Simulation summary

r2SCAN meta-GGA run on Hg6Tl [P4/mmm], (112) surface plane finished: surface energy = 0.23 J m-2
r2SCAN meta-GGA run on Ti4CO [I-4m2], spin-orbit: if heavy finished: ρph(300 K) along the best-conducting direction (r2SCAN, SOC-corrected where applicable) = 59.47 micro-ohm cm, r2SCAN electrical resistivity anisotropy ratio (max/min, including any SOC correction) = 1.30, ρph(77 K) from Ziman's formula (r2SCAN, with any SOC correction) = 8.17 micro-ohm cm, phonon-limited TCR at room temperature (r2SCAN, including any SOC correction) = 0.403 % per K, electron Drude lifetime τD at room temperature from r2SCAN, with spin–orbit correction if any = 10.1 fs, plasma energy ħω_p (r2SCAN) = 2.74 eV
HSE06 hybrid DFT run on HgAsO3 [P-31m] finished: computed band gap = 2.58 eV
r2SCAN meta-GGA run on PrCu2Sn2 [P4/nmm], wavelength: 500, thickness: 10 finished: yellowness (b*) = 1, metric chroma (C*) = 1, solar absorption efficiency of a flat surface = 41 %, visible light transmittance of a film 10 nm thick = 21 %, width of the hyperbolic energy window = 0.00 eV, reflectance contrast between polarisations at 500 nm = 7 points